First-principles data

tetragonal (P42/nmc) Hf0.5Zr0.5O2 with Sn on 37.5% of the cation sites, stress-free, one quasi-random Sn12Hf10Zr10O64 cell / DFT-r2SCAN (remark: not checked against measurements) / shortest pseudocubic lattice parameter: 5.072 Å / bpc (apc ≤ bpc ≤ cpc): 5.074 Å / pseudocubic long-axis length: 5.398 Å
amorphous InGaZnO4 (cooled at 270 K/ps), In atom (neighbours O at 2.12, 2.21, 2.22, 2.23, 2.24 and 2.28 Å; nearest metal Ga at 2.92 Å; 3.62 Å from the defect) at interstitial H (charge 0; as H on metal; nearest metals Zn at 1.7 Å, In at 2.1 Å, Ga at 2.7 Å, Zn at 2.8 Å and Ga at 3.0 Å) / LAK on r2SCAN geometries (remark: a learned potential made the glass; the structure isn't a minimum in HSE06; the isotropic part lacks core polarization; this form is never the stable one in HSE06) / Fermi contact term for ¹¹⁵In: -38.0 MHz / principal value of A(¹¹⁵In) with the smallest magnitude: -37.2 MHz / ¹¹⁵In hyperfine interaction along the principal axis of second-strongest coupling: -37.9 MHz / principal value of A(¹¹⁵In) with the largest magnitude: -38.9 MHz
dimerized Ge(100) (2×1) fully covered by OH/H pairs, one per dimer, with the OH groups in line along one side of the row, Cl atom (in ClMoO2; bonded to Mo) of the adsorbed product of the step O-H* + MoO2Cl2 → O-MoO2Cl* + HCl, coverage 0.78 × 10¹⁴ cm⁻² / r2SCAN ΔSCF on r2SCAN+rVV10 geometries (remark: its lab check passed, but had no case like this; the product may have lower forms; less sure, as electrons probably drifted into a level that the hole pulls down) / BE(Cl 2p3/2) relative to E_vac of the surface prior to adsorption (single-line experimental calibration): 203.78 eV
rutile germanium dioxide (#136), vacancy-assisted diffusion of substitutional fluorine on oxygen sites, path: the lowest for long-range travel, charge +1 / DFT-r2SCAN (remark: a rival form or path lies close; a loosely converged saddle; not checked against measurements) / migration volume ΔVm = ∂Em/∂P: 14.9 Å3 / slope of migration energy vs. tensile biaxial strain in the (001) plane: -387 meV/% / strain derivative of the migration barrier for uniaxial stress along [100] (tensile strain positive): -102 meV/%